Q: What does LAK give for CaMnS2O8 in C2/m, No. 12 (remark: doubtful: it includes the strain energy of another functional's geometry)?
A: The formation enthalpy is -2.16 eV atom⁻¹.

Task: estimate the HSE06 result for YNi2P2 in P-3m1, No. 164 (remark: doubtful: it includes the strain energy of another functional's geometry).
Answer: formation enthalpy -0.98 eV atom⁻¹

Task: estimate the PET-OMat-S (machine-learned potential) result for Ta2Pd in I4/mmm, No. 139.
Answer: formation enthalpy -0.22 eV atom⁻¹

Q: What does r²SCAN give for Fe7Ga in I4/mmm, No. 139?
A: The formation enthalpy is -0.06 eV atom⁻¹.

Task: estimate the r²SCAN result for Y2Ag2TeSe3 in Cm, No. 8.
Answer: formation enthalpy -1.35 eV atom⁻¹

Q: What does r²SCAN give for KAcTe2 in P63/mmc, No. 194?
A: The formation enthalpy is -1.77 eV atom⁻¹.

Task: estimate the LAK result for CsLiMnTe2 in I-4m2 (remark: not the ground state; doubtful: it includes the strain energy of another functional's geometry).
Answer: formation enthalpy -1.06 eV atom⁻¹

Q: What does PBEsol give for Zr2GeC in R3m, No. 160?
A: The formation enthalpy is -0.88 eV atom⁻¹.

Task: estimate the HSE06 result for Ca2PdRh in Fm-3m, No. 225.
Answer: formation enthalpy -0.56 eV atom⁻¹

Task: estimate the SCAN result for ScSn2TaO6 in Amm2, No. 38 (remark: doubtful: it includes the strain energy of another functional's geometry).
Answer: formation enthalpy -2.56 eV atom⁻¹

Q: What does PBEsol give for Zn2CdC3N6 in C2/m, No. 12?
A: The formation enthalpy is 0.01 eV atom⁻¹.

Task: estimate the HSE06 result for NaLi5Cl3Br3 in P1, No. 1.
Answer: formation enthalpy -1.83 eV atom⁻¹

Task: estimate the PET-OMat-S (machine-learned potential) result for L12 CrPd3.
Answer: formation enthalpy -0.09 eV atom⁻¹

Q: What does PBEsol give for CaYAuTe3 in Cmcm, No. 63?
A: The formation enthalpy is -1.14 eV atom⁻¹.

Q: What does PBEsol give for K2ThSnSe4 in P2/m?
A: The formation enthalpy is -1.28 eV atom⁻¹.

Q: What does r2SCAN+rVV10 give for CsTlZrBr6 in R3, No. 146?
A: The formation enthalpy is -1.84 eV atom⁻¹.

Q: What does LDA give for BaGaGeF in P4/nmm, No. 129?
A: The formation enthalpy is -1.79 eV atom⁻¹.

Task: estimate the LDA result for CuInCl4 in I-4.
Answer: formation enthalpy -1.01 eV atom⁻¹

Q: What does BLYP give for IrNiGe4 in P4/mmm, No. 123 (remark: doubtful: it includes the strain energy of another functional's geometry)?
A: The formation enthalpy is -0.03 eV atom⁻¹.

Task: estimate the MACE-MPA-0 (machine-learned potential) result for MoGeAs in P3212, No. 153.
Answer: formation enthalpy 0.03 eV atom⁻¹

Q: What does r²SCAN give for CsNa2Sc3Se6 in Cm, No. 8?
A: The formation enthalpy is -1.77 eV atom⁻¹.

Task: estimate the SevenNet-0 (machine-learned potential) result for ZnTiF6 in Fm-3m, No. 225.
Answer: formation enthalpy -2.98 eV atom⁻¹

Q: What does rev-vdW-DF2 give for ZrCuIn in P63mc, No. 186 (remark: doubtful: it includes the strain energy of another functional's geometry)?
A: The formation enthalpy is -0.25 eV atom⁻¹.

Task: estimate the r²SCAN result for Cs2KInBr2Cl2 in P2/m, No. 10.
Answer: formation enthalpy -1.82 eV atom⁻¹

Task: estimate the RPA@r2SCAN result for ZrVGe in P4/nmm, No. 129.
Answer: formation enthalpy -0.75 eV atom⁻¹

Task: estimate the r2SCAN+SOC result for Hf2GaN in P63/mmc, No. 194.
Answer: formation enthalpy -1.22 eV atom⁻¹

Q: What does SOGGA give for Cu5Sn in R32, No. 155?
A: The formation enthalpy is -0.02 eV atom⁻¹.

Q: What does MS-B86bl give for Y6Al2C in Fm-3m, No. 225?
A: The formation enthalpy is -0.36 eV atom⁻¹.

Task: estimate the PBEsol result for SrCaNi2C2 in Fmmm, No. 69.
Answer: formation enthalpy 0.08 eV atom⁻¹

Task: estimate the r²SCAN result for Ba2PbO4 in Pbam, No. 55.
Answer: formation enthalpy -2.15 eV atom⁻¹

Q: What does r2SCAN+rVV10 give for Au2AgGa in P4/mmm, No. 123 (remark: doubtful: it includes the strain energy of another functional's geometry)?
A: The formation enthalpy is -0.07 eV atom⁻¹.

Task: estimate the SevenNet-l3i5 (machine-learned potential) result for SrZnO2 in R-3m, No. 166.
Answer: formation enthalpy -2.00 eV atom⁻¹